Simulation summary

InZr3 [Pm-3n, #223] / v2-sregTM / calculated band gap 0.00 eV
Cu2Al2Rh [P4/m, #83], 1/1 superlattice / BEEF-vdW / average DOS within approximately ±0.4 eV of the Fermi level 0.394 states/eV per atom